gas-phase dissociative ionization e⁻ + SeH(NHMe) → Se(NHMe) + H⁺ + 2 e⁻ by B2GP-PLYP-D3(BJ)//ωB97X-D3(BJ) (remark: not checked against measurements) -> thermochemical threshold at 0 K 16.23 eV
gaseous GaCl2(NH2) by PBE0-D3(BJ) -> interatomic distance between the central gallium atom and the chlorine atom of the ligand 2.115 angstrom, interatomic distance between the central gallium atom and the nitrogen atom of the ligand 1.783 angstrom, partial charge on the central Ga from IAO population analysis 0.92 e, atoms-in-molecules (AIM) charge of the central Ga atom 1.65 e
monoclinic HfO<sub>2</sub> (space group P2<sub>1</sub>/c, #14), C substitutional on O, charge +1, spin 1/2, on the O site with 3 Hf at a mean 2.08 Å, about C1 symmetry, nucleus: O with 1 C at 1.46 Å and 3 Hf at 2.20 to 2.22 Å, 1.46 Å from the atom with the most spin by HSE -> ¹⁷O A<sub>iso</sub> -10.3 MHz, anisotropic ¹⁷O hyperfine coupling constant b (A∥ = a + 2b) -11.3 MHz, ¹⁷O NQCC -7.40 MHz, electric field gradient asymmetry parameter 0.41, spin density integrated over the atom's Voronoi cell 0.069 electrons, PAW-sphere s spin population of the atom 0.001 electrons
aqueous cleavage of the Si-H bond of SiH(SiH3)2-H (a cluster model of silicon) by OH⁻ with N(CH3)4⁺, 3 further explicit waters, etchant at 1 mol/L, its parts already together, associative path by ωB97M-V/C-PCM//B3LYP-D4 (remark: this method missed its lab check; in ωB97M-V/SMD it lies below a neighboring minimum, so is no barrier from that side) -> Gibbs free energy change at 25 °C from the isolated reactants to the third transition state (transfer of hydrogen) 43.9 kJ mol⁻¹